When a Si dangling bond (backed by three C) near the interface of SiO2 on the polar faces of 4H-SiC (model 3) (0.6 Å into the 4H-SiC from interface 1, the Si face, (0001), of 4H-SiC against SiO2, total charge 0, reaction: Si• + HCl → Si-Cl + H) is calculated with LC-ωPBE + transition-state theory with a kT/h prefactor (remark: one path at one site in one model; the released atom ends up bonded, not free; not checked against measurements), the log10 of the ZPE-corrected forward rate constant in s⁻¹ at 125 °C is 5.3, the log10 of the ZPE-corrected forward rate constant in s⁻¹ at 400 °C is 8.6, the common logarithm of the zero-point-corrected back-reaction rate in s⁻¹ at 125 °C is -28.9 and the common logarithm of the zero-point-corrected back-reaction rate in s⁻¹ at 400 °C is -11.6.
When an O vacancy near the interface of amorphous HfO₂ on single-layer MoS₂ (3.1 Å into the amorphous HfO2 from interface 1, total charge +2, reaction: among the atoms of H in the O vacancy + H on a nearby anion, a step that breaks O-H and forms Hf-H, O-H and O-H) is calculated with r2SCAN+rVV10 + transition-state theory with a kT/h prefactor (remark: one path at one site in one model; a more direct path may be much lower; not checked against measurements), the log10 of the ZPE-corrected forward rate constant in s⁻¹ at 125 °C is -6.1, the log10 of the ZPE-corrected forward rate constant in s⁻¹ at 400 °C is 1.9, the common logarithm of the zero-point-corrected back-reaction rate in s⁻¹ at 125 °C is -2.4 and the common logarithm of the zero-point-corrected back-reaction rate in s⁻¹ at 400 °C is 4.1.
When a threefold-coordinated Ge with a dangling bond, bonded to two Ge and one Si, near the interface of SiO₂ on strain-relaxed Si₀.₂₅Ge₀.₇₅(001) (0.5 Å into the Si0.25Ge0.75 from interface 2, total charge 0, reaction: Ge-H + HF → Ge-F + H2) is calculated with RPBE + transition-state theory with a kT/h prefactor (remark: one path at one site in one model; not checked against measurements), the log10 of the ZPE-corrected forward rate constant in s⁻¹ at 125 °C is -4.3 and the log10 of the ZPE-corrected forward rate constant in s⁻¹ at 400 °C is 2.9.
We ran r2SCAN + transition-state theory with a kT/h prefactor on ordinary Si–O bond in the vicinity of the interface of amorphous HfO₂ on amorphous SiO₂ (1.3 Å into the amorphous SiO2 from interface 1, total charge 0, reaction: among the atoms of Si-O + NH3, a step that breaks Hf-O, Hf-O, Si-O, Si-N and N-H and forms Si-N and O-H) (remark: one path at one site in one model; a more direct path may be much lower; may include a change elsewhere in the stack; not checked against measurements) and found that its log10 of the ZPE-corrected forward rate constant in s⁻¹ at 125 °C is -4.3, its log10 of the ZPE-corrected forward rate constant in s⁻¹ at 400 °C is 3.0, its common logarithm of the zero-point-corrected back-reaction rate in s⁻¹ at 125 °C is 1.2 and its common logarithm of the zero-point-corrected back-reaction rate in s⁻¹ at 400 °C is 6.2.
When a Si3≡Si• dangling bond near the HfSiO₄/Si(001) interface (0.5 Å into the Si from interface 2, the lower (001) face of Si against HfSiO4, total charge 0, reaction: Si-F + H2O → Si-OH + HF) is calculated with r2SCAN+rVV10 + transition-state theory with a kT/h prefactor (remark: one path at one site in one model; an end point may not be fully relaxed; not checked against measurements), the log10 of the ZPE-corrected forward rate constant in s⁻¹ at 125 °C is 5.9, the log10 of the ZPE-corrected forward rate constant in s⁻¹ at 400 °C is 9.0, the common logarithm of the zero-point-corrected back-reaction rate in s⁻¹ at 125 °C is 5.3 and the common logarithm of the zero-point-corrected back-reaction rate in s⁻¹ at 400 °C is 8.6.
We ran HISS + transition-state theory with a kT/h prefactor on a normal As-As bond close to the interface between Al₂O₃ and the As-terminated GaAs(001) surface (1.5 Å into the GaAs from interface 2, the lower As-terminated (001) face of GaAs against Al2O3, total charge 0, reaction: among the atoms of As-As + H2, a step that breaks As-As, As-H, As-H, O-Al and Al-H and forms As-H, As-H and As-H) (remark: one path at one site in one model; a more direct path may be much lower; an end point may not be fully relaxed; more than one step, with one saddle converged; r2SCAN's zero-point terms may not suit the hybrids; not checked against measurements) and found that its log10 of the ZPE-corrected forward rate constant in s⁻¹ at 125 °C is -1.1, its log10 of the ZPE-corrected forward rate constant in s⁻¹ at 400 °C is 4.9, its common logarithm of the zero-point-corrected back-reaction rate in s⁻¹ at 125 °C is -4.9 and its common logarithm of the zero-point-corrected back-reaction rate in s⁻¹ at 400 °C is 2.6.
When a near-interface Si dangling bond with three O neighbours in SiO₂/Si(001) (model 3) (3.6 Å into the amorphous SiO2 from interface 2, total charge 0, reaction: Si-H + NH3 → Si-NH2 + H2) is calculated with RPBE + transition-state theory with a kT/h prefactor (remark: one path at one site in one model; the reactants have a lower arrangement; not checked against measurements), the log10 of the ZPE-corrected forward rate constant in s⁻¹ at 125 °C is -0.1 and the log10 of the ZPE-corrected forward rate constant in s⁻¹ at 400 °C is 5.4.
When a near-interface Si dangling bond with three O back-bonds at SiO₂/Si-strained Si₀.₅Ge₀.₅(001) (3.6 Å into the amorphous SiO2 from interface 2, total charge 0, reaction: Si-H + NH3 → Si-NH2 + H2) is calculated with r2SCAN+rVV10 + transition-state theory with a kT/h prefactor (remark: one path at one site in one model; the reactants have a lower arrangement; not checked against measurements), the log10 of the ZPE-corrected forward rate constant in s⁻¹ at 125 °C is -2.3 and the log10 of the ZPE-corrected forward rate constant in s⁻¹ at 400 °C is 4.1.
We ran RPBE + transition-state theory with a kT/h prefactor on an oxygen vacancy near the a-SiO₂/β-Ga₂O₃(2̄01) interface (0.4 Å into the amorphous SiO2 from interface 1, total charge 0, reaction: the O vacancy + H2 → 2 H on its cations) (remark: one path at one site in one model; not checked against measurements) and found that its log10 of the ZPE-corrected forward rate constant in s⁻¹ at 125 °C is 6.7, its log10 of the ZPE-corrected forward rate constant in s⁻¹ at 400 °C is 9.5, its common logarithm of the zero-point-corrected back-reaction rate in s⁻¹ at 125 °C is -18.4 and its common logarithm of the zero-point-corrected back-reaction rate in s⁻¹ at 400 °C is -5.4.
When an N dangling bond (backed by two Si) near the interface of nitrided SiO2 on Si0.75Ge0.25(110) strained to Si (0.3 Å into the amorphous SiO2 from interface 2, total charge 0, reaction: N-H → bare N + H on a nearby anion) is calculated with HSE06 + transition-state theory with a kT/h prefactor (remark: one path at one site in one model; not checked against measurements), the log10 of the ZPE-corrected forward rate constant in s⁻¹ at 125 °C is -15.2 and the log10 of the ZPE-corrected forward rate constant in s⁻¹ at 400 °C is -3.5.
We ran RPBE + transition-state theory with a kT/h prefactor on a regular Ge-Ge bond near the GeO₂/Ge(001) interface (model 2) (0.0 Å into the Ge from interface 1, total charge 0, reaction: Ge-Ge + HF → Ge-F + H-Ge) (remark: one path at one site in one model; may include a change elsewhere in the stack; not checked against measurements) and found that its log10 of the ZPE-corrected forward rate constant in s⁻¹ at 125 °C is -7.3 and its log10 of the ZPE-corrected forward rate constant in s⁻¹ at 400 °C is 1.2.
We ran HSE06 + transition-state theory with a kT/h prefactor on an Al3≡N• dangling bond near the Al₂O₃/Al₀.₂₅Ga₀.₇₅N(0001) interface (1.1 Å into the Al0.25Ga0.75N from interface 2, the N face, (000-1), of Al0.25Ga0.75N against Al2O3, total charge 0, reaction: N-H → bare N + H on a nearby anion) (remark: one path at one site in one model; not checked against measurements) and found that its log10 of the ZPE-corrected forward rate constant in s⁻¹ at 125 °C is -5.4, its log10 of the ZPE-corrected forward rate constant in s⁻¹ at 400 °C is 2.3, its common logarithm of the zero-point-corrected back-reaction rate in s⁻¹ at 125 °C is 9.8 and its common logarithm of the zero-point-corrected back-reaction rate in s⁻¹ at 400 °C is 11.3.